Computed values

TiNiPt2Al2 (Amm2); HSE (remark: doubtful: it includes the strain energy of another functional's geometry); ΔH_f -0.8 eV per atom